monoclinic AgAu4 (C2/m) was studied in SevenNet-l3i5 (machine-learned potential) (remark: doubtful), where its shear modulus (VRH average) equals 14.30 GPa, its aggregate Young's modulus Y (VRH) equals 41.32 GPa, its Poisson's ratio from the Hill-averaged bulk and shear moduli equals 0.445, its polycrystalline P-wave velocity equals 2.967 km s⁻¹, its transverse sound velocity v_t of the polycrystalline aggregate equals 0.933 km s⁻¹ and its θ_D^el equals 120.5 K.

Within vdW-DF2, the neutral point defect V(Al) (site 3 of 3) in orthorhombic Al5Co6Ti (Cmmm) (36-atom cell, from the pure elements) (remark: doubtful: it includes the strain energy of another functional's geometry) is found to have a ΔE_f of 1.8 eV.

monoclinic Fe8NiPdPt2 (C2/m) was studied in r2SCAN (remark: doubtful: it includes the strain energy of another functional's geometry), where its formation energy from the elements equals -0.1 eV per atom.

Ca substituting for Rb (site 2 of 2) in Rb4KH5 (R-3m) (1 in 12) was studied in r2SCAN+D3(BJ), where its substitutional energy equals 0.3 eV.

Within r2SCAN, Hf3ZrC2 (R-3m) is found to have a density of states within about 0.4 eV of the Fermi energy of 0.528 states/eV per atom.

A 2D sheet of monoclinic FI2KSn (P21/m) (2 layers) was studied in rVV10 (remark: doubtful), where its m_e* equals 0.50 m_e.

Within r2SCAN, a neutral Mg vacancy (site 2 of 4) in Mg4CdZn3O8 (Pm) (32-atom cell) is found to have an average outward relaxation of the first-neighbor shell around the defect of 0.229 Å and a greatest distance moved by any host atom of 0.245 Å.

The point defect F(C) (site 3 of 3) in rhombohedral C7Cr3Ta4 (R3) (7.14% F) was studied in r2SCAN, where its unit-cell edge length a equals 8.197 Å, its c-axis lattice parameter equals 7.610 Å, its mean distance between the dopant and its 6 nearest neighbours equals 2.380 Å and its per-atom volume change ΔV/V_0 equals 0.910 %.